Simulation summary

## [Nb(C$_6$H$_5$O$_7$)(OH)$_3$]⁻ anion in water, octahedral, singlet, ligand bound by 1 alcohol O and 2 carboxyl O, protonated at carboxyl O; ligand, in any protonation state: citrate
B3LYP-D4/C-PCM with 12 explicit outer waters results
mean bond length from Nb to the ligand's alcohol O: 1.957 Å
d$_{av}$(Nb–O_carboxyl): 2.231 Å
mean Nb–OH bond distance: 1.895 Å
number of solute–outer water hydrogen bonds with the solute as donor: 3
H-bond count with outer waters (solute as acceptor): 8